{"compound": "rutile VO2", "method": "LDA", "net moment [μB/atom]": 0.31}
{"compound": "ordered Mg0.25Zn0.75S0.25Se0.75", "space_group": "No. 8", "system": "Mg-site Au (Au_Mg), 1 in 4", "method": "PBEsol", "remark": "doubtful", "net spin moment of the cell [μB]": 0.333, "largest spin moment on one atom [μB]": 0.075}